crystal & symmetry & system & functional & remark & isotropic ²⁹Si hyperfine coupling a [MHz] & axial ²⁹Si hyperfine coupling b (A∥ = a + 2b) [MHz] \\
\hline
4H-carborundum & - & V_Si–C_Si pair, 4H polytype, charge -1, spin 3/2, on the hexagonal site of Si and the quasi-cubic site of Si, about Cs symmetry, nucleus: Si with 4 C at 1.84 to 1.93 Å, 3.52 Å from the atom with the most spin, mean of 2 alike & HSE06 & the isotropic part lacks core polarization & 8.74 & -0.31 \\
alpha-quartz SiO2 & P3221 & Mg on Si's site next to P on Si's site, charge 0, spin 1/2, about C1 symmetry, nucleus: Si with 4 O at 1.58 to 1.64 Å, 4.02 Å from the atom with the most spin & HSE06 & HSE06, which gave the structure, may spread the hole too far; the isotropic part lacks core polarization & 6.91 & -0.75 \\
elemental silicon & - & Co_Si, charge -1, spin 1, about Cs symmetry, nucleus: Si with 4 Si at 2.34 to 2.36 Å, 5.93 Å from the atom with the most spin & DD-PBE0 on HSE06 geometries & the isotropic part lacks core polarization & -9.64 & -1.25 \\
sinoite (disilicon dinitride oxide) & - & V_Si–V_N pair, charge 0, spin 1/2, about C1 symmetry, nucleus: Si with 1 O at 1.63 Å and 3 N at 1.72 to 1.73 Å, 3.71 Å from the atom with the most spin & r2SCAN on HSE06 geometries & the isotropic part lacks core polarization & 1.87 & -0.26 \\
beta-Si3N4 & P63/m & C on Si's site next to a vacancy of Si, charge 0, spin 1, about C1 symmetry, nucleus: Si with 4 N at 1.70 to 1.80 Å, 1.7 Å from the atom with the most spin & DD-PBE0 on HSE06 geometries & the ground state is unsure; the isotropic part lacks core polarization & 15.8 & -0.84 \\